First-principles data

With DFT-PBE, we obtain for AlF5Fe [Immm] a density of 3.44 g/cm³, an energy above competing phases of 35 meV/atom and a cohesive energy of 4.83 eV/atom.
With DFT-PBE, we obtain for PTe2Ti2 [R-3m] a density of 5.43 g/cm³, an energy above competing phases of -22 meV/atom, a cohesive energy of 4.70 eV/atom and a states at Fermi level of 0.47 per eV per atom.
With DFT-r2SCAN, we obtain for AlH6LiMg [P2_1] a density of 1.33 g/cm³, an energy above competing phases of 25 meV/atom and a cohesive energy of 2.55 eV/atom.
Calculations on ClEuMoO4 [P-1] with DFT-r2SCAN yield a density of 4.52 g/cm³, an energy above competing phases of -29 meV/atom and a cohesive energy of 5.42 eV/atom.
With DFT-r2SCAN, we obtain for Sc12Ru4InGa [Immm] a density of 4.98 g/cm³, a cohesive energy of 4.84 eV/atom and a states at Fermi level of 0.80 per eV per atom.
Calculations on Li2PdO2 [Immm] with r²SCAN+rVV10 yield a density of 4.97 g/cm³, an energy above competing phases of -22 meV/atom and a cohesive energy of 4.19 eV/atom. In the lab, Li2PdO2 (Immm) shows a density of 4.85 g/cm³ (Li2CuO2 type, single crystal, X-ray density, single-crystal X-ray diffraction).
Calculations on ramsdellite O2Ti [Pnma] (treated as non-magnetic) with r²SCAN+U yield a density of 3.87 g/cm³. In experiments on O2Ti (O2Ti-R (ramsdellite), Pnma), the density is 3.87 g/cm³.
With r²SCAN+U, we obtain for FeLi2O3 [C2/m] a density of 3.84 g/cm³ and an energy above competing phases of 8 meV/atom.
With DFT-r2SCAN, we obtain for CoRh2Se4 [Fd-3m] a density of 7.01 g/cm³, an energy above competing phases of -22 meV/atom and a cohesive energy of 4.15 eV/atom.
Calculations on CeZn6Al3 [Cmcm] with DFT-r2SCAN yield a density of 6.01 g/cm³, an energy above competing phases of 81 meV/atom, a cohesive energy of 2.53 eV/atom and a states at Fermi level of 0.34 per eV per atom.
With DFT-r2SCAN, we obtain for Ac2Ca3N6Ta2 [I4/mmm] a density of 6.69 g/cm³, an energy above competing phases of 115 meV/atom, a cohesive energy of 5.70 eV/atom and a states at Fermi level of 0.27 per eV per atom.
Calculations on CsF10Sb3 [C2/m] with r²SCAN+rVV10 yield a density of 4.30 g/cm³, an energy above competing phases of 87 meV/atom and a cohesive energy of 3.85 eV/atom.
Calculations on CuEuFSe [P4/nmm] with DFT-r2SCAN yield a density of 7.35 g/cm³ and a cohesive energy of 4.57 eV/atom.
With r²SCAN+U, we obtain for O8Sc2V5 [C222] a density of 4.91 g/cm³ and an energy above competing phases of 44 meV/atom.
With DFT-r2SCAN, we obtain for Co10Ge3O16 [R-3m] a density of 6.03 g/cm³, an energy above competing phases of 34 meV/atom and a cohesive energy of 4.95 eV/atom.
Calculations on Ca2FeMoO6 [P2_1/c] with DFT-PBE yield a density of 4.64 g/cm³, an energy above competing phases of 53 meV/atom, a cohesive energy of 5.68 eV/atom and a states at Fermi level of 0.23 per eV per atom.